BaLiCu2 intermetallic [R3m] by r2SCAN meta-GGA -> ρ(300 K) 64.7 μΩ-cm
SiAs (silicon arsenide) [I4mm] by DFT (PBEsol) -> ρ(300 K) 5.2 μΩ-cm
WCu4Al3 [P4/mmm] by DFT (PBEsol) -> ρ(300 K) 17.0 μΩ-cm
WNbRuNi intermetallic [Pmmm] by DFT (PBEsol) -> ρ(300 K) 12.6 μΩ-cm
W2Ru3Ag3 intermetallic [Amm2], lattice fixed to that of W2Ru3Ir3 by r2SCAN meta-GGA -> ρ(300 K) 38.9 μΩ-cm
ordered TaW0.5Mo0.5C2 [Amm2] by DFT (PBEsol) -> ρ(300 K) 40.5 μΩ-cm
RhPdZnAl intermetallic [P4mm] by r2SCAN meta-GGA -> ρ(300 K) 6.9 μΩ-cm
Ta2WAl9 intermetallic [Fmmm] by r2SCAN meta-GGA -> ρ(300 K) 40.1 μΩ-cm
Ta3V3CN2 [P3m1] by r2SCAN meta-GGA -> ρ(300 K) 29.4 μΩ-cm
tantalum vanadium silicide TaV2Si6 [C222], lattice fixed to that of TaNb2Si6 by r2SCAN meta-GGA -> ρ(300 K) 59.8 μΩ-cm
Ni3Zn3Si [R-3m] by DFT (PBEsol) -> ρ(300 K) 19.1 μΩ-cm
HfIr2Zn intermetallic [P4/mmm] by DFT (PBEsol) -> ρ(300 K) 9.4 μΩ-cm
La2NiCu [Amm2] by DFT (PBEsol) -> ρ(300 K) 90.0 μΩ-cm
titanium vanadium silicide Ti2VSi6 [C222] by r2SCAN meta-GGA -> ρ(300 K) 14.0 μΩ-cm
barium lanthanum zinc antimonide BaLaZn2Sb2 [P-3m1] by r2SCAN meta-GGA -> ρ(300 K) 101.5 μΩ-cm
BaMgPt2Al [I-4m2] by r2SCAN meta-GGA -> ρ(300 K) 16.4 μΩ-cm
SrAu3 intermetallic [R-3m] by DFT (PBEsol) -> ρ(300 K) 27.1 μΩ-cm
Pd3MgCu2 intermetallic [P-3m1], lattice fixed to that of Pd3AgCu2 by r2SCAN meta-GGA -> ρ(300 K) 3.8 μΩ-cm
TaAg2In intermetallic [P4mm], lattice fixed to that of ZrAg2In by r2SCAN meta-GGA -> ρ(300 K) 33.4 μΩ-cm
TaGaAs [P4/nmm] by DFT (PBEsol) -> ρ(300 K) 21.4 μΩ-cm
V6C3N2 [C2/m] by r2SCAN meta-GGA -> ρ(300 K) 41.0 μΩ-cm
La2Si2Te [R-3m], lattice fixed to that of La2Ge2Te by DFT (PBEsol) -> ρ(300 K) 53.7 μΩ-cm
tantalum niobium carbide Ta2Nb4C3 [P3m1] by r2SCAN meta-GGA -> ρ(300 K) 20.6 μΩ-cm
LaPt2Al intermetallic [R-3m] by DFT (PBEsol) -> ρ(300 K) 14.9 μΩ-cm
CuO (copper(II) oxide) [P42/mmc] by DFT (PBEsol) -> ρ(300 K) 32.8 μΩ-cm
Y3IrAg2 intermetallic [P-3m1] by DFT (PBEsol) -> ρ(300 K) 19.8 μΩ-cm
ZrV4W intermetallic [F-43m], lattice fixed to that of TiV4W by DFT (PBEsol) -> ρ(300 K) 97.7 μΩ-cm
Y3Ir2CuAl3 [P-62m] by DFT (PBEsol) -> ρ(300 K) 37.0 μΩ-cm
TaPt intermetallic [P4/mmm] by DFT (PBEsol) -> ρ(300 K) 10.1 μΩ-cm
Sr2PdSn3 intermetallic [Cm] by DFT (PBEsol) -> ρ(300 K) 52.6 μΩ-cm
Cu3Al5 [Fmm2] by r2SCAN meta-GGA -> ρ(300 K) 6.3 μΩ-cm
TaMoCN [Pmn21] by r2SCAN meta-GGA -> ρ(300 K) 46.9 μΩ-cm